Calculated properties

When a (10-11) film of MgAg3Ga3 (about 13 Å thick (on the ordered crystal's own axes), with Cu for the outermost Ag) is calculated with DFT (r2SCAN), the vacuum work function is 4.32 eV.
We ran DFT-LDA on a (110)-oriented ZrPt5Zn4 surface (space group P4/mmm, tetragonal) (6.1 Å film) and found that its vacuum work function is 4.57 eV.